r²SCAN run on Ni2CuAl2(11-20) slab (P3m1), 4.0 Å thick layer finished: average distance from each atom to its closest neighbor = 2.368 Å, film thickness (nucleus to nucleus) = 2.334 Å, closest atom–atom distance = 2.344 Å
r²SCAN run on ScSbTe (Pnma), (001) surface, 14.5 Å film finished: average distance from each atom to its closest neighbor = 2.912 Å, film thickness (nucleus to nucleus) = 13.88 Å, closest atom–atom distance = 2.804 Å
r²SCAN run on K2Ni3Se4(010) slab (Fddd), 5.2 Å thick layer finished: average distance from each atom to its closest neighbor = 2.447 Å, film thickness (nucleus to nucleus) = 3.389 Å, closest atom–atom distance = 2.162 Å
HSE06 run on chalcopyrite CuBSe2(110) slab, 9.3 Å thick layer finished: average distance from each atom to its closest neighbor = 2.111 Å, film thickness (nucleus to nucleus) = 8.644 Å, closest atom–atom distance = 1.919 Å
HSE06 run on ScSbO4 (P21/c), (001) surface, 5.3 Å film finished: average distance from each atom to its closest neighbor = 1.925 Å, film thickness (nucleus to nucleus) = 4.236 Å, closest atom–atom distance = 1.880 Å
HSE06 run on R-Nb2O5(010) slab, 9.6 Å thick layer finished: average distance from each atom to its closest neighbor = 1.836 Å, film thickness (nucleus to nucleus) = 8.480 Å, closest atom–atom distance = 1.749 Å
r²SCAN run on Y2CuTe(001) slab (Cmcm), 8.7 Å thick layer finished: average distance from each atom to its closest neighbor = 2.849 Å, film thickness (nucleus to nucleus) = 7.153 Å, closest atom–atom distance = 2.495 Å
GGA-PBEsol run on InAuZrTe3, (010) film, about 8 Å thick (on the ordered crystal's own axes), with Ag for the outermost In finished: average distance from each atom to its closest neighbor = 2.792 Å, thickness excluding van der Waals radii = 4.263 Å, distance from a substituent to the closest unsubstituted atom of the slab = 2.764 Å
GGA-PBEsol run on Ti5Co4Al (P4/mmm), (101) surface, 5.7 Å film finished: average distance from each atom to its closest neighbor = 2.398 Å, film thickness (nucleus to nucleus) = 4.941 Å, closest atom–atom distance = 2.287 Å
GGA-PBEsol run on Sc8AgGa2(110) slab (C2/m), 13.3 Å thick layer finished: average distance from each atom to its closest neighbor = 2.802 Å, film thickness (nucleus to nucleus) = 13.08 Å, closest atom–atom distance = 2.696 Å
GGA-PBEsol run on PdNiSn, (010)-oriented slab, thickness ≈ 9 Å, indices referred to the ordered cell, Cu substituted for the outermost Pd finished: average distance from each atom to its closest neighbor = 2.541 Å, thickness excluding van der Waals radii = 7.696 Å, distance from a substituent to the closest unsubstituted atom of the slab = 2.491 Å
r²SCAN run on Ag2ZnIn2S5(010) slab (Cm), 4.0 Å thick layer finished: average distance from each atom to its closest neighbor = 2.353 Å, film thickness (nucleus to nucleus) = 2.807 Å, closest atom–atom distance = 2.252 Å
HSE06 run on Ag2ZrCl6(0001) slab (R-3), 5.8 Å thick layer finished: average distance from each atom to its closest neighbor = 2.530 Å, film thickness (nucleus to nucleus) = 2.854 Å, closest atom–atom distance = 2.480 Å
r²SCAN run on PdNiSn4 (P4/mmm), (101) surface, 7.3 Å film finished: average distance from each atom to its closest neighbor = 2.687 Å, film thickness (nucleus to nucleus) = 5.572 Å, closest atom–atom distance = 2.619 Å
r²SCAN run on AlNbC2 (R-3m), (11-20) surface, 4.7 Å film finished: average distance from each atom to its closest neighbor = 2.133 Å, film thickness (nucleus to nucleus) = 3.139 Å, closest atom–atom distance = 2.076 Å
GGA-PBEsol run on Ni5SnAs2, (001)-oriented slab, thickness ≈ 11 Å, indices referred to the ordered cell, P substituted for the outermost As finished: average distance from each atom to its closest neighbor = 2.311 Å, thickness excluding van der Waals radii = 9.769 Å, distance from a substituent to the closest unsubstituted atom of the slab = 2.169 Å
r²SCAN run on Pt5Zn4Ga(110) slab (P4/mmm), 8.0 Å thick layer finished: average distance from each atom to its closest neighbor = 2.606 Å, film thickness (nucleus to nucleus) = 7.025 Å, closest atom–atom distance = 2.493 Å
r²SCAN run on RuB2 (Pmmn), (110) surface, 9.7 Å film finished: average distance from each atom to its closest neighbor = 1.895 Å, film thickness (nucleus to nucleus) = 7.997 Å, closest atom–atom distance = 1.730 Å
r²SCAN run on AuAsTe (C2/m), (100) surface, 11.5 Å film finished: average distance from each atom to its closest neighbor = 2.523 Å, film thickness (nucleus to nucleus) = 10.36 Å, closest atom–atom distance = 2.439 Å
r²SCAN run on ReSeTe(001) slab (F-43m), 5.1 Å thick layer finished: average distance from each atom to its closest neighbor = 2.540 Å, film thickness (nucleus to nucleus) = 3.260 Å, closest atom–atom distance = 2.428 Å
r²SCAN run on NbW3Mo2 (Imma), (110) surface, 4.0 Å film finished: average distance from each atom to its closest neighbor = 2.474 Å, film thickness (nucleus to nucleus) = 2.486 Å, closest atom–atom distance = 2.393 Å
r²SCAN run on MoIr2(101) slab (I41/amd), 7.6 Å thick layer finished: average distance from each atom to its closest neighbor = 2.592 Å, film thickness (nucleus to nucleus) = 6.919 Å, closest atom–atom distance = 2.535 Å
r²SCAN run on CsGaBr4 (Pnma), (100) surface, 18.2 Å film finished: average distance from each atom to its closest neighbor = 2.566 Å, film thickness (nucleus to nucleus) = 16.96 Å, closest atom–atom distance = 2.320 Å
r²SCAN run on Cu2RhSe4 (P2/m), (001) surface, 17.1 Å film finished: average distance from each atom to its closest neighbor = 2.359 Å, film thickness (nucleus to nucleus) = 14.90 Å, closest atom–atom distance = 2.273 Å
r²SCAN run on Ca6Sn2O(10-11) slab (P-3m1), 12.3 Å thick layer finished: average distance from each atom to its closest neighbor = 2.616 Å, film thickness (nucleus to nucleus) = 11.36 Å, closest atom–atom distance = 2.235 Å
HSE06 run on LiAlSe2(110) slab (I-42d), 4.1 Å thick layer finished: average distance from each atom to its closest neighbor = 2.448 Å, film thickness (nucleus to nucleus) = 2.389 Å, closest atom–atom distance = 2.416 Å
r²SCAN run on SrCa2Pd2(100) slab (P4/mbm), 3.9 Å thick layer finished: average distance from each atom to its closest neighbor = 2.756 Å, film thickness (nucleus to nucleus) = 3.360 Å, closest atom–atom distance = 2.561 Å
HSE06 run on Y2CN2O2(11-20) slab (P-3m1), 9.2 Å thick layer finished: average distance from each atom to its closest neighbor = 1.762 Å, film thickness (nucleus to nucleus) = 7.386 Å, closest atom–atom distance = 1.222 Å
r²SCAN run on MgNiO3(100) slab (Pnma), 5.1 Å thick layer finished: average distance from each atom to its closest neighbor = 1.837 Å, film thickness (nucleus to nucleus) = 4.357 Å, closest atom–atom distance = 1.749 Å
r²SCAN run on ScTi2Ga4(101) slab (I4/mmm), 8.3 Å thick layer finished: average distance from each atom to its closest neighbor = 2.641 Å, film thickness (nucleus to nucleus) = 6.552 Å, closest atom–atom distance = 2.591 Å
r²SCAN run on PdRhSe3 (R-3), (10-10) surface, 5.5 Å film finished: average distance from each atom to its closest neighbor = 2.396 Å, film thickness (nucleus to nucleus) = 3.905 Å, closest atom–atom distance = 2.320 Å
r²SCAN run on ZrTiNbN3(110) slab (I4mm), 4.4 Å thick layer finished: average distance from each atom to its closest neighbor = 2.114 Å, film thickness (nucleus to nucleus) = 2.545 Å, closest atom–atom distance = 2.071 Å